Computed values

Crystal, Symmetry, Case, Functional, Remark, Result
LaPdCu4, R3m, "neutral Cu vacancy (11-fold site), 24-atom cell, from the pure elements", MACE-MPA-0 (machine-learned potential), -, ΔE_f 0.8 eV
BiYO2Te, I4mm, "(100) surface, 3.9 Å film", DFT (PBEsol), -, E_vac − E_CBM 2.8 eV
ZrTi2SnS8, C2/m, "Cl substituting for S (site 4 of 4), 12.5% Cl", PBE+D3(BJ), -, density of states N(E) averaged over approximately E_F ± 0.4 eV 0.291 states/eV per atom
ordered In0.5Al0.5N, "P3m1, no. 156", "neutral Li interstitial (Li_i), +1.5% biaxial epitaxial strain on (0001) (ordered-phase indexing), 36-atom simulation cell, elemental phases as reference", DFT (PBE), -, ΔE_f 0.9 eV
HfZrCl8, P2, -, PBE+D3(BJ), -, bulk modulus B_0 11 GPa
YSc2In2N5, "R-3m, no. 166", "neutral In-on-Sc antisite (InSc), 30-site supercell", DFT (PBE), -, computed widest DOS gap near the Fermi level E_F 1.705 eV; computed HOMO-LUMO gap 1.705 eV
rock-salt lead selenide, -, "neutral vacant Se site (VSe), Pb-rich case, periodic cell with 32 atoms", DFT-LDA, -, ΔE_f 1.2 eV
fergusonite yttrium niobate(010), -, 5.5 Å thick film, DFT (PBE), doubtful: it includes the strain energy of another functional's geometry, surface energy 1.1 J/m2